Calculated properties

When neutral Li_i in F2 K3 Na1 O6 P2 (P-3m1) (simulation box of 28 atoms) is calculated with hybrid DFT (HSE06) (remark: doubtful: the run may have ended in a false, metastable or unconverged electronic or spin state), the computed widest band gap in the vicinity of the Fermi level is 5.375 eV.